First-principles data

Compound; Space group; Method; Energy of mixing from Cd4STe3 and Zn4STe3 in the P-43m structure [meV/atom]
rhombohedral ZnCd3STe3; R3m; PBEsol; 6.127